Simulation summary

r²SCAN run on SrCaZn2Si2 in P-3m1, no spin finished: shear modulus = 46.4 GPa, Young's modulus = 110 GPa
GGA-PBE run on CuTi3 in No. 123 finished: shear modulus = 54 GPa, Young's modulus = 141 GPa
r²SCAN run on Re4GdGeSi in No. 10 finished: shear modulus = 104 GPa, Young's modulus = 274 GPa
r²SCAN+rVV10 run on Mn2CsP2 in No. 139 finished: shear modulus = 25.3 GPa, Young's modulus = 61 GPa
r²SCAN run on NiY2N2 in No. 139 finished: shear modulus = 91.2 GPa, Young's modulus = 228 GPa
r²SCAN run on Mn2CuBe6 in P-3m1, no spin finished: shear modulus = 150 GPa, Young's modulus = 347 GPa
r²SCAN run on Zn2IrLa in No. 63 finished: shear modulus = 19 GPa, Young's modulus = 53 GPa
r²SCAN run on ordered Ba0.5Ca0.5AuGe in No. 164 finished: shear modulus = 29 GPa, Young's modulus = 75 GPa
GGA-PBE run on D019 Fe3Ga in P63/mmc finished: shear modulus = 68 GPa, Young's modulus = 179 GPa
r²SCAN run on SnAuLa in No. 189 finished: shear modulus = 26 GPa, Young's modulus = 70 GPa
r²SCAN run on calcium titanium silicate (CaTiSiO5) in No. 67 finished: shear modulus = 51 GPa, Young's modulus = 132 GPa
r²SCAN run on NiMoAs in No. 189 finished: shear modulus = 82 GPa, Young's modulus = 219 GPa